First-principles data

Na₂S₂O₆ in Pnnm by DFT-PBE => magnetization M 0.0 μB per atom
Na₅AuAs₂ in P6₃/mmc by r2SCAN+rVV10 => magnetization M 0.0 μB per atom
Ag₂CrF₆ in C2 by r2SCAN+U (remark: the magnetic order is undecided) => magnetization M 0.2 μB per atom
ilmenite AgBiO₃ by r2SCAN+rVV10 => magnetization M 0.0 μB per atom
K₂Cd(N₃)₄ in P-4 by DFT-r2SCAN => magnetization M 0.0 μB per atom
ZrCo₂Be in Fm-3m by DFT-r2SCAN => magnetization M 0.0 μB per atom
Zr₂VCr₂Al in Cmcm by DFT-r2SCAN => magnetization M 0.1 μB per atom
Ba₂Yb₂Bi₂O in I4/mmm by r2SCAN+rVV10 => magnetization M 0.0 μB per atom
LiPd₂GaO₆ in C2 by DFT-r2SCAN => magnetization M 0.0 μB per atom
SrUON₂ in Pnma by DFT-r2SCAN => magnetization M 0.0 μB per atom
SrPa₂O₆ in P-3m1 by DFT-HSE06 => magnetization M 0.0 μB per atom
KOH·5H₂O in Cmm2 by r2SCAN+rVV10 => magnetization M 0.0 μB per atom
NaAg(CN)₂ in C2/c by DFT-r2SCAN => magnetization M 0.0 μB per atom
CsMn₃O₆ in C2/m by r2SCAN+U+rVV10 => magnetization M 0.0 μB per atom
NO₃I in P-1 by r2SCAN+D4 => magnetization M 0.0 μB per atom
Ba3Hf2O7 in I4/mmm by DFT-HSE06 => magnetization M 0.0 μB per atom
K2Mn2V9O17 in P1 by r2SCANh => magnetization M 0.2 μB per atom
Ag₃Sb in P4/mmm by DFT-r2SCAN => magnetization M 0.0 μB per atom
Li₂TcO₃ in C2/m by DFT-PBE => magnetization M 0.0 μB per atom
LuHfSbO₆ in P312 by DFT-HSE06 => magnetization M 0.0 μB per atom
YbMgSn in P6₃mc by DFT-r2SCAN => magnetization M 0.0 μB per atom
ThIrCl in P4/nmm by r2SCAN+rVV10 => magnetization M 0.0 μB per atom
LiCuGe₃Te₄ in R3m by r2SCAN+D4 => magnetization M 0.0 μB per atom
ScTi₃S₆ in P1 by DFT-r2SCAN (remark: the magnetic order is undecided) => magnetization M 0.0 μB per atom